We ran LDA on neutral Cu at an interstitial site (Cu_i) in NbWS3Te [P3m1, no. 156] (cell size N_atoms = 24) (remark: doubtful) and found that its DOS within ~0.4 eV of E_F is 0.478 states/eV per atom. When Zn substituting for Cu (site 2 of 2) in famatinite Cu3SbS4 [I-42m] (8.33% Zn) is calculated with r2SCAN, the DOS within ~0.4 eV of E_F is 0.272 states/eV per atom. We ran PBE on ordered Nb0.5Ta0.5Co3 [P4/mmm, no. 123] and found that its DOS within ~0.4 eV of E_F is 1.027 states/eV per atom. We ran PBEsol on Al substituting for Ni (next to 8 Ni and 4 Si) in Ni6GeSi [P4/mmm] (16.7% Al) and found that its DOS within ~0.4 eV of E_F is 0.619 states/eV per atom. We ran PW91 on Ni6GaSi (nickel gallium silicide) [P4/mmm, no. 123] (remark: doubtful) and found that its DOS within ~0.4 eV of E_F is 0.716 states/eV per atom. When rock-salt cadmium monoxide is calculated with LDA (remark: doubtful), the DOS within ~0.4 eV of E_F is 0.046 states/eV per atom. When Ta2MoCo9 [R-3m] is calculated with r2SCAN, the DOS within ~0.4 eV of E_F is 0.808 states/eV per atom. We ran LDA on C15 ZrV2 [Fd-3m] and found that its DOS within ~0.4 eV of E_F is 1.897 states/eV per atom. We ran PBE on a substitutional Sc impurity at the Ca site (ScCa) in CaIn2 intermetallic [P6_3/mmc, no. 194] (1 in every 12 substituted) and found that its DOS within ~0.4 eV of E_F is 0.261 states/eV per atom. When a substitutional W impurity at the Ta site (WTa) in TaNb2N3 (tantalum niobium nitride) [P-6m2, no. 187] (1 in every 4 substituted) is calculated with r2SCAN, the DOS within ~0.4 eV of E_F is 0.084 states/eV per atom. We ran PBE on neutral C at an interstitial site (C_i) in hexagonal pentatantalum trisilicide (cell size N_atoms = 32) and found that its DOS within ~0.4 eV of E_F is 0.462 states/eV per atom. We ran r2SCAN on a neutral vacancy on the Sb sublattice (VSb) in NiAs-type nickel monoantimonide (cell size N_atoms = 48) and found that its DOS within ~0.4 eV of E_F is 0.535 states/eV per atom. When P substituting for N (next to 3 Hf and 3 Ti) in Ti2HfCN2 [P3m1] (25% P) is calculated with MS2, the DOS within ~0.4 eV of E_F is 0.317 states/eV per atom. When Ru3Ni intermetallic [P-6m2, no. 187] (with +1% equibiaxial strain applied parallel to (0001)) is calculated with PBE, the DOS within ~0.4 eV of E_F is 1.097 states/eV per atom. When As substituting for Pb (next to 1 C) in a sheet of Pb3Si2C3 (16.7% As) is calculated with optB88-vdW, the DOS within ~0.4 eV of E_F is 0.192 states/eV per atom. We ran vdW-DF on A15 Nb3Ga [Pm-3n, no. 223] and found that its DOS within ~0.4 eV of E_F is 1.237 states/eV per atom. We ran PBEsol on a neutral Al-on-N antisite (AlN) in Ti2AlN (titanium aluminum nitride) [P6_3/mmc, no. 194] (cell size N_atoms = 32) and found that its DOS within ~0.4 eV of E_F is 0.446 states/eV per atom. When a neutral Fe-on-Mg antisite in MgFeO2 [R-3m] (28-atom cell) is calculated with PBE, the DOS within ~0.4 eV of E_F is 0.364 states/eV per atom, the spin polarization around the Fermi energy is -97.04 %, the total magnetic moment per cell is 32 μB and the highest spin moment of any atom is 3.716 μB. When ordered Rb0.5K0.5Ba3 [P-6m2, no. 187] is calculated with PBE, the DOS within ~0.4 eV of E_F is 1.125 states/eV per atom. When a substitutional Te impurity at the S site (TeS) in Co3S4 (cobalt(II,III) sulfide) [Fd-3m, no. 227] (dopant: Te, 6.25%) is calculated with PBEsol, the DOS within ~0.4 eV of E_F is 0.614 states/eV per atom. We ran vdW-DF-C09 on a substitutional Al impurity at the Sn site (AlSn) (next to 3 S and 3 Se) in ordered SnSSe0.5Te0.5 [P3m1, no. 156] (1 in every 8 substituted) and found that its DOS within ~0.4 eV of E_F is 0.301 states/eV per atom. When As substituting for Te in HfTe2 [P-3m1] (under -2% of biaxial strain in the (0001) plane, 1 in 18) is calculated with PBE+D3(BJ), the DOS within ~0.4 eV of E_F is 0.298 states/eV per atom. When SnSTe [F-43m, no. 216] is calculated with PBE, the DOS within ~0.4 eV of E_F is 0.336 states/eV per atom. When a substitutional Bi impurity at the Nb site (BiNb) in HfNbCN [R3m, no. 160] (1 in every 7 substituted) is calculated with PBEsol, the DOS within ~0.4 eV of E_F is 0.295 states/eV per atom. We ran r²SCAN+D3(BJ)-ATM on a neutral vacancy on the La sublattice (VLa) in La2Al2I (lanthanum aluminum iodide) [P6_3/mmc, no. 194] (cell size N_atoms = 40) and found that its DOS within ~0.4 eV of E_F is 0.446 states/eV per atom. When NbW2CrP2 (niobium tungsten chromium phosphide) [P4mm, no. 99] is calculated with LDA, the DOS within ~0.4 eV of E_F is 0.571 states/eV per atom. We ran LDA on TiMoSi2 [Pmn21] and found that its DOS within ~0.4 eV of E_F is 0.611 states/eV per atom. We ran PBE on neutral interstitial N (N_i) in MgGeNSb [P3m1, no. 156] (cell size N_atoms = 36) and found that its DOS within ~0.4 eV of E_F is 0.095 states/eV per atom. We ran r²SCAN+D3(BJ) on 4Hb-tantalum(IV) selenide and found that its DOS within ~0.4 eV of E_F is 0.524 states/eV per atom. When Ir (iridium) is calculated with PW91, the DOS within ~0.4 eV of E_F is 0.863 states/eV per atom. We ran r2SCAN on NiSe2 (nickel diselenide) [Pa-3, no. 205] and found that its DOS within ~0.4 eV of E_F is 0.588 states/eV per atom. When B substituting for C in CuC2N2S2 [P-1] (25% B) is calculated with revPBE+D3(BJ) (remark: doubtful: the average over energy may be far from the value at the Fermi level itself, and can even change the other way), the DOS within ~0.4 eV of E_F is 0.333 states/eV per atom.